First-principles data

According to PBEsol, an antimony substitutional on nickel (Sb<sub>Ni</sub>) (site 2 of 2) in CaNi<sub>4</sub>O<sub>8</sub> (R-3m) (sublattice concentration 1/8) has a lattice parameter a of 5.766 Å, a lattice parameter c of 16.54 Å, an average of the 6 shortest interatomic distances from the doping site of 1.996 Å and a ΔV/V (per-atom volumes) of 4.088 %.